DFT results

When Ba$_{2}$O$_{2}$Sb$_{3}$Sr$_{5}$ (I4/mmm) is calculated with r2SCAN+rVV10, the K$_{0}$ is 44 GPa. When the bismuth zinc oxide Bi$_{2}$ZnO$_{4}$ (C2/m) is calculated with DFT-r2SCAN, the K$_{0}$ is 60 GPa.